| Formula | Case | Theory | Remark | Result |
|---|---|---|---|---|
| Si(100)-(2×1), with one H on each dimer atom | etch step (*Si)2(*SiH)SiH + F2(g) → (*Si)(*SiH)SiHF + *SiF (F2 breaking the Si-Si back bond; biaxially strained by -2%), 1.14 nm² cell | HSE06-D3(BJ)//r2SCAN+rVV10 | its k-points omit Γ, so the gap may be too wide | calculated initial thin-slab band gap including surface states 2.12 eV; highest occupied level of the slab relative to the vacuum level before reaction -5.30 eV; vacuum-referenced lowest unoccupied eigenvalue of the slab prior to the step -3.18 eV; calculated band gap E$_g$ of the thin slab after reaction (surface states included, any gas-phase product removed) 2.13 eV; highest occupied orbital energy ε$_{HOMO}$ of the slab relative to E$_{vac}$ (post-step, any volatile product removed) -5.62 eV; lowest unoccupied energy level of the slab relative to vacuum after the reaction step and removal of any gaseous product -3.49 eV |
| clean β-Si$_3$N$_4$(0001) surface | etch step *Si + *NH2 + HBr(g) → *Si-Br + NH3(g) (HBr turning NH2 into NH3; once the site has reacted with 2 HBr), A$_{cell}$ = 1.50 nm² | HSE06-D3(BJ)//r2SCAN+rVV10 | a ligand bridges two atoms, which the equation doesn't show; the surface is metastable, as it has a lower form | calculated band gap E$_g$ of the thin slab after reaction (surface states included, any gas-phase product removed) 3.72 eV; highest occupied orbital energy ε$_{HOMO}$ of the slab relative to E$_{vac}$ (post-step, any volatile product removed) -6.86 eV; lowest unoccupied energy level of the slab relative to vacuum after the reaction step and removal of any gaseous product -3.14 eV |
| Ge(110) with a single hydrogen atom chemisorbed on each first-layer germanium atom | etch step (*Ge)(*GeH)2Ge(OCH3) + HCl(g) → (*Ge)(*GeH)GeCl(OCH3) + *GeH2 (HCl breaking the Ge-Ge chain bond), A$_{cell}$ = 1.36 nm² | r2SCAN+rVV10 | its k-points omit Γ, so the gap may be too wide | calculated initial thin-slab band gap including surface states 2.14 eV; calculated E$_{gap}$ (thin slab, incl. surface states, TS) 1.74 eV; calculated thin-slab energy gap with the products still on the surface, taking surface states into account 1.92 eV |
| hydroxylated α-Al2O3(0001), with 15.3 bridging OH per nm² | reaction O-H* + (O)2Zr(C5H5)(NMe2)* → (O)3Zr(C5H5)* + HNMe2 (later ligand exchange; following O-H* + ZrCp(NMe2)3 → O-Zr(C5H5)(NMe2)2* + HNMe2 and then O-H* + O-Zr(C5H5)(NMe2)2* → (O)2Zr(C5H5)(NMe2)* + HNMe2; the grafted Zr is bonded to three O of the surface), 1.37 nm² cell | HSE06-D3(BJ)//r2SCAN+rVV10 | the proton has already passed before the step; the starting fragment isn't quite the equation's | calculated band gap of the thin slab before the reaction step (surface states included) 5.09 eV; highest occupied level of the slab relative to the vacuum level before the reaction -5.95 eV; lowest unoccupied eigenvalue of the slab prior to the step (E$_{vac}$ = 0) -0.86 eV; calculated thin-slab E$_g$ including surface states after reaction and desorption of any gaseous byproduct 5.49 eV; highest occupied orbital energy E$_{HOMO}$ of the reacted slab (vacuum level at zero, any gaseous product desorbed) -6.47 eV; slab LUMO energy relative to vacuum after the reaction step (any gaseous product removed) -0.98 eV |
| fluorinated C-type (bixbyite) Y$_2$O$_3$(111) with 3.1 μ-F per nm² | etch step *YF + *O + HF(g) + HF(g) → *YF-F + *O-H + HF(g) (HF splitting its H-F bond over YF and O, with a second HF as the proton's relay), at a site with one Y that starts bonded to O at 2.21, O at 2.27, O at 2.30, O at 2.32, O at 2.34 and F at 2.40 Å, 1.94 nm² cell | HSE06-D3(BJ)//r2SCAN+rVV10 | - | calculated initial thin-slab band gap including surface states 5.15 eV; highest occupied level of the slab relative to the vacuum level before reaction -6.79 eV; vacuum-referenced lowest unoccupied eigenvalue of the slab prior to the step -1.63 eV; calculated band gap E$_g$ of the thin slab after reaction (surface states included, any gas-phase product removed) 5.19 eV; highest occupied orbital energy ε$_{HOMO}$ of the slab relative to E$_{vac}$ (post-step, any volatile product removed) -7.04 eV; lowest unoccupied energy level of the slab relative to vacuum after the reaction step and removal of any gaseous product -1.84 eV |
| amorphous Si2N2O with 1.7 NH2, 3.4 OH and 3.4 NH per nm² | etch step (*N)(*O)2Si(NH2) + HF(g) → (*N)(*O)SiF(NH2) + *OH (HF breaking the Si-O back bond), at the Si that starts bonded to O at 1.63, O at 1.64, N at 1.71 and N at 1.72 Å, whose 1.63 Å bond breaks, 1.18 nm² cell | r2SCAN+rVV10 | one patch of a glass that a learned potential made; one site of one small amorphous model; the surface is metastable, as it has a lower form | calculated initial thin-slab band gap including surface states 4.44 eV |
| SiO$_2$(101) (α-cristobalite, 4.9 single silanols/nm²) | reaction O-Zr(NMe2)3* + N2H4 → O-Zr(NMe2)2(NHNH2)* + HNMe2 (co-reactant's ligand exchange; following O-H* + Zr(NMe2)4 → O-Zr(NMe2)3* + HNMe2; the grafted Zr is bonded to one O and one OH of the surface), A$_{cell}$ = 1.63 nm² | HSE06-D3(BJ)//r2SCAN+rVV10 | the starting surface has a lower form | calculated band gap of the thin slab before the reaction step (surface states included) 4.57 eV; highest occupied level of the slab relative to the vacuum level before the reaction -5.62 eV; lowest unoccupied eigenvalue of the slab prior to the step (E$_{vac}$ = 0) -1.05 eV; calculated energy gap of the thin slab including surface states at the reaction's saddle point 4.23 eV |
| AlN(10$\bar{1}$0) with each surface Al terminated by one F and each surface N by one H | etch step *Al + *NH2 + HCl(g) → *Al-Cl + NH3(g) (HCl turning NH2 into NH3; once the site has reacted with 1 HCl), A$_{cell}$ = 0.93 nm² | HSE06-D3(BJ)//r2SCAN+rVV10 | - | calculated initial thin-slab band gap including surface states 6.03 eV; highest occupied level of the slab relative to the vacuum level before reaction -9.38 eV; vacuum-referenced lowest unoccupied eigenvalue of the slab prior to the step -3.35 eV |
| pristine GaSb(110) | etch step Br2(g) → 2 Br (each on 1 Ga) (Br2 breaking its Br-Br bond), A$_{cell}$ = 1.58 nm² | HSE06-D3(BJ)//r2SCAN+rVV10 | its k-points omit Γ, so the gap may be too wide | calculated initial thin-slab band gap including surface states 1.67 eV; highest occupied level of the slab relative to the vacuum level before reaction -5.24 eV; vacuum-referenced lowest unoccupied eigenvalue of the slab prior to the step -3.57 eV |